Calculated properties

According to G0W0@r²SCAN, indium monoxide (InO) (space group I4/mmm, no. 139) (start: r²SCAN) has a lowest direct r2SCAN+G0W0 bandgap of 1.91 eV and a difference between the direct and fundamental band gaps (G0W0 from r2SCAN) of 0.00 eV.

At the G0W0@r²SCAN level, tungsten dioxide (WO₂) (space group P6₃/mmc, no. 194) (start: r²SCAN) shows a lowest direct r2SCAN+G0W0 bandgap of 2.45 eV and a difference between the direct and fundamental band gaps (G0W0 from r2SCAN) of 0.66 eV.